First-principles data

[DFT-HSE06] ScSbNi₂O₆ [R3, no. 146], (112̄0) biaxial strain, ε = -0.5% (remark: not the ground state): lowest q = 0 optical phonon frequency ν_opt (minus sign if imaginary) = 180.1 cm⁻¹
[DFT-HSE06] In₂ZnLaAg [I4mm, no. 107]: lowest q = 0 optical phonon frequency ν_opt (minus sign if imaginary) = 67.85 cm⁻¹
[DFT-PBEsol] ZnCsP [P6̄m2, no. 187]: lowest q = 0 optical phonon frequency ν_opt (minus sign if imaginary) = 68.87 cm⁻¹
[DFT-r2SCAN] SnZnCdSe₄ [I4̄, no. 82]: lowest q = 0 optical phonon frequency ν_opt (minus sign if imaginary) = 58.75 cm⁻¹
[MACE-MPA-0 (machine-learned potential)] L12 PtFe₃ [Pm3̄m, no. 221], (111) biaxial strain, ε = -3%: lowest q = 0 optical phonon frequency ν_opt (minus sign if imaginary) = 137.0 cm⁻¹
[DFT-PBEsol] KBrCl2 [R-3m], +3% shear strain between [1-100] and [0001]: lowest q = 0 optical phonon frequency ν_opt (minus sign if imaginary) = 77.32 cm⁻¹, one-third of the trace of the high-frequency dielectric tensor = 2.625, mean long-wavelength refractive index = 1.620
[DFT-PBEsol] ordered AlSe₀.₅S₀.₅ [Pmn2₁, no. 31]: lowest q = 0 optical phonon frequency ν_opt (minus sign if imaginary) = 58.59 cm⁻¹, one-third of the trace of the high-frequency dielectric tensor = 6.550, direction-averaged lattice contribution to the thermal conductivity at room temperature = 8.171 W m⁻¹ K⁻¹, average κ_L at room temperature (isotopically pure) = 8.370 W m⁻¹ K⁻¹, mean long-wavelength refractive index = 2.559
[SevenNet-0 (machine-learned potential)] TaZrPb₂O₆ [R3m, no. 160]: lowest q = 0 optical phonon frequency ν_opt (minus sign if imaginary) = -38.61 cm⁻¹